Relaxed structures from a DFT study of Ir(acac)3 adsorbed on Ir(111) precovered with 3.1 C2H5 per nm²

They can include metastable forms and reference structures, such as a clean host or a free molecule. Learned potentials proposed many of the starting structures, and made any amorphous part.

A slab (C10H25Ir150), relaxed in rev-vdW-DF2 with the first 100 atoms held:
185
Lattice="13.643 0 0 -6.8215 11.8152 0 0 0 27.5" pbc="T T F"
Ir 1.364 0.788 6
Ir 4.093 0.788 6
Ir 6.821 0.788 6
Ir 9.55 0.788 6
Ir 12.279 0.788 6
Ir 0 3.151 6
Ir 2.729 3.151 6
Ir 5.457 3.151 6
Ir 8.186 3.151 6
Ir 10.914 3.151 6
Ir -1.364 5.514 6
Ir 1.364 5.514 6
Ir 4.093 5.514 6
Ir 6.822 5.514 6
Ir 9.55 5.514 6
Ir -2.729 7.877 6
Ir 0 7.877 6
Ir 2.729 7.877 6
Ir 5.457 7.877 6
Ir 8.186 7.877 6
Ir -4.093 10.24 6
Ir -1.364 10.24 6
Ir 1.364 10.24 6
Ir 4.093 10.24 6
Ir 6.822 10.24 6
Ir 0 0 8.228
Ir 2.729 0 8.228
Ir 5.457 0 8.228
Ir 8.186 0 8.228
Ir 10.914 0 8.228
Ir -1.364 2.363 8.228
Ir 1.364 2.363 8.228
Ir 4.093 2.363 8.228
Ir 6.822 2.363 8.228
Ir 9.55 2.363 8.228
Ir -2.729 4.726 8.228
Ir 0 4.726 8.228
Ir 2.729 4.726 8.228
Ir 5.457 4.726 8.228
Ir 8.186 4.726 8.228
Ir -4.093 7.089 8.228
Ir -1.364 7.089 8.228
Ir 1.364 7.089 8.228
Ir 4.093 7.089 8.228
Ir 6.821 7.089 8.228
Ir -5.457 9.452 8.228
Ir -2.729 9.452 8.228
Ir 0 9.452 8.228
Ir 2.729 9.452 8.228
Ir 5.457 9.452 8.228
Ir 0 1.575 10.456
Ir 2.729 1.575 10.456
Ir 5.457 1.575 10.456
Ir 8.186 1.575 10.456
Ir 10.914 1.575 10.456
Ir -1.364 3.938 10.456
Ir 1.364 3.938 10.456
Ir 4.093 3.938 10.456
Ir 6.822 3.938 10.456
Ir 9.55 3.938 10.456
Ir -2.729 6.301 10.456
Ir 0 6.301 10.456
Ir 2.729 6.301 10.456
Ir 5.457 6.301 10.456
Ir 8.186 6.301 10.456
Ir -4.093 8.665 10.456
Ir -1.364 8.665 10.456
Ir 1.364 8.665 10.456
Ir 4.093 8.665 10.456
Ir 6.821 8.665 10.456
Ir -5.457 11.027 10.456
Ir -2.729 11.027 10.456
Ir 0 11.027 10.456
Ir 2.729 11.027 10.456
Ir 5.457 11.027 10.456
Ir 1.364 0.788 12.684
Ir 4.093 0.788 12.684
Ir 6.821 0.788 12.684
Ir 9.55 0.788 12.684
Ir 12.279 0.788 12.684
Ir 0 3.151 12.684
Ir 2.729 3.151 12.684
Ir 5.457 3.151 12.684
Ir 8.186 3.151 12.684
Ir 10.914 3.151 12.684
Ir -1.364 5.514 12.684
Ir 1.364 5.514 12.684
Ir 4.093 5.514 12.684
Ir 6.822 5.514 12.684
Ir 9.55 5.514 12.684
Ir -2.729 7.877 12.684
Ir 0 7.877 12.684
Ir 2.729 7.877 12.684
Ir 5.457 7.877 12.684
Ir 8.186 7.877 12.684
Ir -4.093 10.24 12.684
Ir -1.364 10.24 12.684
Ir 1.364 10.24 12.684
Ir 4.093 10.24 12.684
Ir 6.822 10.24 12.684
Ir 2.729 0.004 14.899
Ir 5.458 0.01 14.914
Ir -1.357 2.358 14.894
Ir 1.368 2.376 14.918
Ir 4.101 2.361 14.909
Ir 6.807 2.357 14.911
Ir 9.548 2.359 14.9
Ir -2.723 4.726 14.897
Ir 0.016 4.719 14.911
Ir 2.721 4.721 14.914
Ir 5.454 4.736 14.914
Ir 8.181 4.725 14.898
Ir -1.358 7.086 14.898
Ir 1.369 7.098 14.909
Ir 4.101 7.083 14.913
Ir 6.805 7.084 14.914
Ir 9.548 7.089 14.897
Ir 0.012 9.445 14.913
Ir 2.722 9.443 14.911
Ir -2.722 9.455 14.897
Ir 5.455 9.461 14.915
Ir 8.182 9.451 14.897
Ir 1.363 11.814 14.897
Ir 4.104 11.805 14.913
Ir 6.813 11.809 14.912
Ir -0.009 1.581 17.077
Ir 2.725 1.561 17.068
Ir 8.195 1.574 17.075
Ir 10.911 1.59 17.078
Ir -1.377 3.936 17.077
Ir 4.092 3.937 17.064
Ir 6.833 3.943 17.073
Ir 9.553 3.939 17.082
Ir -2.73 6.302 17.081
Ir -0.011 6.304 17.071
Ir 2.725 6.307 17.066
Ir 8.199 6.298 17.077
Ir -4.091 8.66 17.083
Ir -1.377 8.661 17.077
Ir 4.091 8.667 17.066
Ir 6.833 8.671 17.074
Ir -5.446 11.022 17.078
Ir -2.738 11.017 17.078
Ir 0 11.029 17.074
Ir 2.725 11.035 17.069
Ir 5.46 1.579 17.23
Ir 1.361 3.943 17.233
Ir 5.462 6.304 17.229
Ir 1.362 8.676 17.24
Ir 5.462 11.032 17.235
C 5.4 1.58 19.364
C 1.451 3.915 19.366
C 5.387 6.287 19.363
C 1.362 8.65 19.373
C 5.416 11.024 19.368
H 4.482 2.122 19.643
H 1.608 2.861 19.645
H 2.364 4.468 19.64
H 4.471 6.834 19.639
H 4.484 11.541 19.646
H 5.26 0.528 19.658
H 5.239 5.234 19.653
H 0.48 8.057 19.661
H 2.257 8.079 19.669
H 5.311 9.968 19.665
H -0.115 0.917 19.794
H 7.542 1.65 19.804
H 6.756 3.242 19.797
H -0.687 3.952 19.825
H 0.083 5.553 19.836
H 7.525 6.338 19.822
H 6.751 7.936 19.814
H 0.439 10.587 19.783
H 2.217 10.619 19.794
H -6.088 11.168 19.807
C 6.608 2.18 20.062
C 0.242 4.49 20.083
C 6.594 6.875 20.075
C 1.338 10.005 20.057
C 6.603 11.666 20.064
H 6.483 2.124 21.16
H 0.379 4.416 21.179
H 6.459 6.814 21.171
H 1.332 9.879 21.157
H 6.48 11.609 21.162

A slab (C10H25Ir150), relaxed in rev-vdW-DF2 with the first 100 atoms held:
185
Lattice="13.643 0 0 -6.8215 11.8152 0 0 0 27.5" pbc="T T F"
Ir 1.364 0.788 6
Ir 4.093 0.788 6
Ir 6.821 0.788 6
Ir 9.55 0.788 6
Ir 12.279 0.788 6
Ir 0 3.151 6
Ir 2.729 3.151 6
Ir 5.457 3.151 6
Ir 8.186 3.151 6
Ir 10.914 3.151 6
Ir -1.364 5.514 6
Ir 1.364 5.514 6
Ir 4.093 5.514 6
Ir 6.822 5.514 6
Ir 9.55 5.514 6
Ir -2.729 7.877 6
Ir 0 7.877 6
Ir 2.729 7.877 6
Ir 5.457 7.877 6
Ir 8.186 7.877 6
Ir -4.093 10.24 6
Ir -1.364 10.24 6
Ir 1.364 10.24 6
Ir 4.093 10.24 6
Ir 6.822 10.24 6
Ir 0 0 8.228
Ir 2.729 0 8.228
Ir 5.457 0 8.228
Ir 8.186 0 8.228
Ir 10.914 0 8.228
Ir -1.364 2.363 8.228
Ir 1.364 2.363 8.228
Ir 4.093 2.363 8.228
Ir 6.822 2.363 8.228
Ir 9.55 2.363 8.228
Ir -2.729 4.726 8.228
Ir 0 4.726 8.228
Ir 2.729 4.726 8.228
Ir 5.457 4.726 8.228
Ir 8.186 4.726 8.228
Ir -4.093 7.089 8.228
Ir -1.364 7.089 8.228
Ir 1.364 7.089 8.228
Ir 4.093 7.089 8.228
Ir 6.821 7.089 8.228
Ir -5.457 9.452 8.228
Ir -2.729 9.452 8.228
Ir 0 9.452 8.228
Ir 2.729 9.452 8.228
Ir 5.457 9.452 8.228
Ir 0 1.575 10.456
Ir 2.729 1.575 10.456
Ir 5.457 1.575 10.456
Ir 8.186 1.575 10.456
Ir 10.914 1.575 10.456
Ir -1.364 3.938 10.456
Ir 1.364 3.938 10.456
Ir 4.093 3.938 10.456
Ir 6.822 3.938 10.456
Ir 9.55 3.938 10.456
Ir -2.729 6.301 10.456
Ir 0 6.301 10.456
Ir 2.729 6.301 10.456
Ir 5.457 6.301 10.456
Ir 8.186 6.301 10.456
Ir -4.093 8.665 10.456
Ir -1.364 8.665 10.456
Ir 1.364 8.665 10.456
Ir 4.093 8.665 10.456
Ir 6.821 8.665 10.456
Ir -5.457 11.027 10.456
Ir -2.729 11.027 10.456
Ir 0 11.027 10.456
Ir 2.729 11.027 10.456
Ir 5.457 11.027 10.456
Ir 1.364 0.788 12.684
Ir 4.093 0.788 12.684
Ir 6.821 0.788 12.684
Ir 9.55 0.788 12.684
Ir 12.279 0.788 12.684
Ir 0 3.151 12.684
Ir 2.729 3.151 12.684
Ir 5.457 3.151 12.684
Ir 8.186 3.151 12.684
Ir 10.914 3.151 12.684
Ir -1.364 5.514 12.684
Ir 1.364 5.514 12.684
Ir 4.093 5.514 12.684
Ir 6.822 5.514 12.684
Ir 9.55 5.514 12.684
Ir -2.729 7.877 12.684
Ir 0 7.877 12.684
Ir 2.729 7.877 12.684
Ir 5.457 7.877 12.684
Ir 8.186 7.877 12.684
Ir -4.093 10.24 12.684
Ir -1.364 10.24 12.684
Ir 1.364 10.24 12.684
Ir 4.093 10.24 12.684
Ir 6.822 10.24 12.684
Ir 2.725 0.002 14.901
Ir 5.463 0.001 14.893
Ir 8.19 0.014 14.916
Ir -1.363 2.364 14.9
Ir 1.367 2.375 14.91
Ir 4.095 2.368 14.9
Ir 6.832 2.358 14.91
Ir 9.543 2.355 14.916
Ir -2.725 4.737 14.911
Ir 0.008 4.723 14.908
Ir 2.725 4.722 14.907
Ir 5.456 4.737 14.918
Ir 8.188 4.725 14.892
Ir -4.085 7.083 14.914
Ir -1.377 7.078 14.915
Ir 1.366 7.087 14.898
Ir 4.106 7.082 14.917
Ir 6.81 7.085 14.914
Ir -2.727 9.447 14.892
Ir 0.005 9.45 14.899
Ir 8.182 9.447 14.899
Ir 2.729 9.451 14.9
Ir 5.459 9.461 14.91
Ir 4.101 11.81 14.906
Ir 6.814 11.811 14.911
Ir -0.007 1.576 17.074
Ir 2.737 1.567 17.079
Ir 5.449 1.567 17.075
Ir 10.923 1.581 17.068
Ir -1.364 3.93 17.07
Ir 4.093 3.924 17.07
Ir 6.828 3.942 17.073
Ir 9.545 3.942 17.076
Ir 0.008 6.309 17.07
Ir 2.719 6.308 17.07
Ir 8.185 6.295 17.073
Ir -4.093 8.677 17.072
Ir -1.364 8.677 17.078
Ir 1.36 8.663 17.083
Ir 4.085 8.668 17.073
Ir 6.832 8.673 17.073
Ir -5.447 11.025 17.078
Ir -2.729 11.024 17.084
Ir -0.012 11.019 17.079
Ir 2.726 11.022 17.069
Ir 8.176 1.579 17.234
Ir 1.367 3.937 17.229
Ir -2.731 6.298 17.232
Ir 5.464 6.301 17.236
Ir 5.447 11.025 17.239
C 8.233 1.551 19.367
C 1.385 4.005 19.364
C 5.402 6.249 19.368
C -2.713 6.344 19.365
C 5.453 11.046 19.372
H 9.25 1.876 19.643
H 2.318 4.519 19.643
H 5.294 5.187 19.643
H -1.766 6.83 19.647
H 12.253 0.294 19.66
H 8.131 0.494 19.656
H 0.549 4.663 19.651
H 4.469 6.759 19.655
H -3.53 7.024 19.654
H 6.434 10.642 19.667
H 2.134 2.003 19.824
H 0.36 2.121 19.791
H 7.238 3.459 19.762
H -2.024 4.317 19.816
H 9.85 4.487 19.776
H 7.541 6.364 19.805
H 6.714 7.937 19.832
H 4.311 9.223 19.771
H 3.337 10.708 19.803
H 6.162 2.044 19.857
C 7.185 2.398 20.069
C 1.283 2.662 20.066
C -2.856 5 20.06
C 6.595 6.867 20.077
C 4.327 10.291 20.055
H 7.336 2.362 21.164
H 1.27 2.806 21.163
H -2.87 5.137 21.158
H 6.475 6.783 21.174
H 4.443 10.342 21.154

A slab (C10H25Ir150), relaxed in rev-vdW-DF2 with the first 100 atoms held:
185
Lattice="13.643 0 0 -6.8215 11.8152 0 0 0 27.5" pbc="T T F"
Ir 1.364 0.788 6
Ir 4.093 0.788 6
Ir 6.821 0.788 6
Ir 9.55 0.788 6
Ir 12.279 0.788 6
Ir 0 3.151 6
Ir 2.729 3.151 6
Ir 5.457 3.151 6
Ir 8.186 3.151 6
Ir 10.914 3.151 6
Ir -1.364 5.514 6
Ir 1.364 5.514 6
Ir 4.093 5.514 6
Ir 6.822 5.514 6
Ir 9.55 5.514 6
Ir -2.729 7.877 6
Ir 0 7.877 6
Ir 2.729 7.877 6
Ir 5.457 7.877 6
Ir 8.186 7.877 6
Ir -4.093 10.24 6
Ir -1.364 10.24 6
Ir 1.364 10.24 6
Ir 4.093 10.24 6
Ir 6.822 10.24 6
Ir 0 0 8.228
Ir 2.729 0 8.228
Ir 5.457 0 8.228
Ir 8.186 0 8.228
Ir 10.914 0 8.228
Ir -1.364 2.363 8.228
Ir 1.364 2.363 8.228
Ir 4.093 2.363 8.228
Ir 6.822 2.363 8.228
Ir 9.55 2.363 8.228
Ir -2.729 4.726 8.228
Ir 0 4.726 8.228
Ir 2.729 4.726 8.228
Ir 5.457 4.726 8.228
Ir 8.186 4.726 8.228
Ir -4.093 7.089 8.228
Ir -1.364 7.089 8.228
Ir 1.364 7.089 8.228
Ir 4.093 7.089 8.228
Ir 6.821 7.089 8.228
Ir -5.457 9.452 8.228
Ir -2.729 9.452 8.228
Ir 0 9.452 8.228
Ir 2.729 9.452 8.228
Ir 5.457 9.452 8.228
Ir 0 1.575 10.456
Ir 2.729 1.575 10.456
Ir 5.457 1.575 10.456
Ir 8.186 1.575 10.456
Ir 10.914 1.575 10.456
Ir -1.364 3.938 10.456
Ir 1.364 3.938 10.456
Ir 4.093 3.938 10.456
Ir 6.822 3.938 10.456
Ir 9.55 3.938 10.456
Ir -2.729 6.301 10.456
Ir 0 6.301 10.456
Ir 2.729 6.301 10.456
Ir 5.457 6.301 10.456
Ir 8.186 6.301 10.456
Ir -4.093 8.665 10.456
Ir -1.364 8.665 10.456
Ir 1.364 8.665 10.456
Ir 4.093 8.665 10.456
Ir 6.821 8.665 10.456
Ir -5.457 11.027 10.456
Ir -2.729 11.027 10.456
Ir 0 11.027 10.456
Ir 2.729 11.027 10.456
Ir 5.457 11.027 10.456
Ir 1.364 0.788 12.684
Ir 4.093 0.788 12.684
Ir 6.821 0.788 12.684
Ir 9.55 0.788 12.684
Ir 12.279 0.788 12.684
Ir 0 3.151 12.684
Ir 2.729 3.151 12.684
Ir 5.457 3.151 12.684
Ir 8.186 3.151 12.684
Ir 10.914 3.151 12.684
Ir -1.364 5.514 12.684
Ir 1.364 5.514 12.684
Ir 4.093 5.514 12.684
Ir 6.822 5.514 12.684
Ir 9.55 5.514 12.684
Ir -2.729 7.877 12.684
Ir 0 7.877 12.684
Ir 2.729 7.877 12.684
Ir 5.457 7.877 12.684
Ir 8.186 7.877 12.684
Ir -4.093 10.24 12.684
Ir -1.364 10.24 12.684
Ir 1.364 10.24 12.684
Ir 4.093 10.24 12.684
Ir 6.822 10.24 12.684
Ir 2.729 0.005 14.9
Ir 5.458 0.011 14.91
Ir 8.188 0 14.9
Ir -1.362 2.361 14.892
Ir 1.367 2.376 14.918
Ir 4.1 2.361 14.907
Ir 6.816 2.358 14.91
Ir 9.549 2.373 14.912
Ir 0.012 4.721 14.911
Ir 2.715 4.719 14.918
Ir 5.458 4.724 14.899
Ir 8.198 4.717 14.915
Ir 10.908 4.72 14.915
Ir -1.358 7.084 14.898
Ir 1.367 7.097 14.911
Ir 4.093 7.089 14.9
Ir 6.819 7.088 14.9
Ir 9.553 7.082 14.892
Ir 0.011 9.447 14.914
Ir 2.725 9.446 14.908
Ir -2.723 9.454 14.899
Ir 5.454 9.467 14.918
Ir 8.182 9.453 14.893
Ir 4.101 11.808 14.917
Ir 6.813 11.809 14.91
Ir -0.004 1.58 17.074
Ir 2.729 1.562 17.068
Ir 8.185 1.567 17.073
Ir 10.921 1.581 17.073
Ir -1.366 3.932 17.073
Ir 4.101 3.945 17.071
Ir 6.813 3.948 17.071
Ir -2.728 6.316 17.075
Ir -0.012 6.302 17.069
Ir 2.741 6.309 17.076
Ir 5.46 6.301 17.085
Ir 8.185 6.315 17.077
Ir -4.096 8.659 17.084
Ir -1.379 8.663 17.075
Ir 4.093 8.654 17.076
Ir 6.831 8.658 17.079
Ir -5.444 11.019 17.075
Ir -2.739 11.018 17.078
Ir 0.005 11.031 17.073
Ir 2.722 11.033 17.071
Ir 5.456 1.573 17.232
Ir 1.358 3.944 17.236
Ir 9.55 3.933 17.232
Ir 1.363 8.665 17.231
Ir 5.468 11.034 17.237
C 5.458 1.638 19.367
C 1.423 3.906 19.369
C 9.543 3.977 19.366
C 1.259 8.604 19.362
C 5.49 11.052 19.369
H 6.274 2.323 19.646
H 1.657 2.865 19.643
H 1.311 7.538 19.638
H 0.25 8.963 19.622
H -0.236 1.1 19.709
H 4.511 2.121 19.654
H 2.288 4.525 19.655
H 8.607 4.482 19.651
H 10.375 4.639 19.653
H 5.549 9.995 19.672
H 4.502 11.432 19.669
H 8.82 1.96 19.808
H 10.592 2.104 19.78
H -0.722 3.789 19.784
H 2.306 10.467 19.821
H -2.048 11.432 19.843
H -6.046 11.452 19.799
H -0.277 11.599 19.773
H -0.061 5.438 19.858
H 3.336 9.015 19.882
C 13.417 0.04 20.03
C 5.611 0.299 20.067
C 9.661 2.631 20.059
C 0.165 4.38 20.077
C 2.324 9.397 20.096
H 13.294 0.028 21.13
H 5.644 0.445 21.164
H 9.67 2.765 21.157
H 0.283 4.279 21.173
H 2.163 9.331 21.189

A slab (C10H25Ir150), relaxed in rev-vdW-DF2 with the first 100 atoms held:
185
Lattice="13.643 0 0 -6.8215 11.8152 0 0 0 27.5" pbc="T T F"
Ir 1.364 0.788 6
Ir 4.093 0.788 6
Ir 6.821 0.788 6
Ir 9.55 0.788 6
Ir 12.279 0.788 6
Ir 0 3.151 6
Ir 2.729 3.151 6
Ir 5.457 3.151 6
Ir 8.186 3.151 6
Ir 10.914 3.151 6
Ir -1.364 5.514 6
Ir 1.364 5.514 6
Ir 4.093 5.514 6
Ir 6.822 5.514 6
Ir 9.55 5.514 6
Ir -2.729 7.877 6
Ir 0 7.877 6
Ir 2.729 7.877 6
Ir 5.457 7.877 6
Ir 8.186 7.877 6
Ir -4.093 10.24 6
Ir -1.364 10.24 6
Ir 1.364 10.24 6
Ir 4.093 10.24 6
Ir 6.822 10.24 6
Ir 0 0 8.228
Ir 2.729 0 8.228
Ir 5.457 0 8.228
Ir 8.186 0 8.228
Ir 10.914 0 8.228
Ir -1.364 2.363 8.228
Ir 1.364 2.363 8.228
Ir 4.093 2.363 8.228
Ir 6.822 2.363 8.228
Ir 9.55 2.363 8.228
Ir -2.729 4.726 8.228
Ir 0 4.726 8.228
Ir 2.729 4.726 8.228
Ir 5.457 4.726 8.228
Ir 8.186 4.726 8.228
Ir -4.093 7.089 8.228
Ir -1.364 7.089 8.228
Ir 1.364 7.089 8.228
Ir 4.093 7.089 8.228
Ir 6.821 7.089 8.228
Ir -5.457 9.452 8.228
Ir -2.729 9.452 8.228
Ir 0 9.452 8.228
Ir 2.729 9.452 8.228
Ir 5.457 9.452 8.228
Ir 0 1.575 10.456
Ir 2.729 1.575 10.456
Ir 5.457 1.575 10.456
Ir 8.186 1.575 10.456
Ir 10.914 1.575 10.456
Ir -1.364 3.938 10.456
Ir 1.364 3.938 10.456
Ir 4.093 3.938 10.456
Ir 6.822 3.938 10.456
Ir 9.55 3.938 10.456
Ir -2.729 6.301 10.456
Ir 0 6.301 10.456
Ir 2.729 6.301 10.456
Ir 5.457 6.301 10.456
Ir 8.186 6.301 10.456
Ir -4.093 8.665 10.456
Ir -1.364 8.665 10.456
Ir 1.364 8.665 10.456
Ir 4.093 8.665 10.456
Ir 6.821 8.665 10.456
Ir -5.457 11.027 10.456
Ir -2.729 11.027 10.456
Ir 0 11.027 10.456
Ir 2.729 11.027 10.456
Ir 5.457 11.027 10.456
Ir 1.364 0.788 12.684
Ir 4.093 0.788 12.684
Ir 6.821 0.788 12.684
Ir 9.55 0.788 12.684
Ir 12.279 0.788 12.684
Ir 0 3.151 12.684
Ir 2.729 3.151 12.684
Ir 5.457 3.151 12.684
Ir 8.186 3.151 12.684
Ir 10.914 3.151 12.684
Ir -1.364 5.514 12.684
Ir 1.364 5.514 12.684
Ir 4.093 5.514 12.684
Ir 6.822 5.514 12.684
Ir 9.55 5.514 12.684
Ir -2.729 7.877 12.684
Ir 0 7.877 12.684
Ir 2.729 7.877 12.684
Ir 5.457 7.877 12.684
Ir 8.186 7.877 12.684
Ir -4.093 10.24 12.684
Ir -1.364 10.24 12.684
Ir 1.364 10.24 12.684
Ir 4.093 10.24 12.684
Ir 6.822 10.24 12.684
Ir 0 0.011 14.918
Ir -1.349 2.353 14.918
Ir 1.349 2.354 14.916
Ir 4.09 2.357 14.895
Ir 6.822 2.356 14.901
Ir 9.556 2.359 14.895
Ir -2.722 4.723 14.894
Ir 0.001 4.733 14.912
Ir 2.725 4.724 14.897
Ir 5.46 4.727 14.896
Ir 8.186 4.727 14.896
Ir -4.092 7.095 14.899
Ir -1.355 7.083 14.913
Ir 1.356 7.082 14.91
Ir 4.093 7.093 14.902
Ir 6.822 7.104 14.914
Ir -2.731 9.464 14.91
Ir 0.003 9.451 14.893
Ir 2.733 9.464 14.918
Ir 5.466 9.451 14.908
Ir 8.178 9.45 14.911
Ir -4.087 11.809 14.912
Ir -1.373 11.808 14.916
Ir 1.376 11.809 14.91
Ir 4.088 11.807 14.915
Ir 2.741 1.584 17.071
Ir 5.46 1.591 17.075
Ir 8.184 1.591 17.074
Ir 10.904 1.586 17.073
Ir -1.378 3.944 17.073
Ir 1.376 3.947 17.073
Ir 4.097 3.936 17.083
Ir 6.821 3.943 17.084
Ir 9.55 3.94 17.083
Ir -2.74 6.295 17.073
Ir 2.739 6.295 17.078
Ir 5.449 6.29 17.08
Ir 8.192 6.287 17.076
Ir -4.09 8.65 17.069
Ir -1.357 8.67 17.069
Ir 1.36 8.666 17.074
Ir 4.093 8.651 17.071
Ir -5.458 11.027 17.068
Ir -0.003 11.021 17.071
Ir 5.456 11.023 17.07
Ir 0.006 1.579 17.232
Ir 0.001 6.306 17.236
Ir 6.822 8.664 17.227
Ir -2.728 11.019 17.239
Ir 2.715 11.038 17.238
C -0.016 1.544 19.366
C -0.075 6.303 19.368
C 6.932 8.618 19.36
C 2.695 11.046 19.371
C -2.747 11.056 19.372
H -1.05 6.742 19.634
H 7.131 7.568 19.626
H 7.827 9.202 19.632
H -0.04 0.48 19.652
H -0.982 1.986 19.659
H -0.101 5.245 19.669
H 2.855 9.999 19.67
H 0.532 11.065 19.709
H -3.737 11.444 19.661
H 3.581 11.623 19.678
H -2 11.812 19.662
H 8.116 0.857 19.797
H 2.112 1.814 19.8
H 1.184 3.325 19.792
H 1.103 8.1 19.775
H 4.803 8.566 19.839
H -3.251 8.98 19.843
H -1.503 9.298 19.766
H 2.039 6.589 19.85
H 5.511 10.199 19.861
C 1.445 11.604 20.03
C 1.134 2.255 20.059
C 1.055 7.036 20.072
C 5.711 9.139 20.094
C -2.475 9.732 20.066
H 1.517 11.504 21.13
H 1.017 2.19 21.158
H 0.906 7.002 21.168
H 5.861 9.06 21.188
H -2.448 9.874 21.164
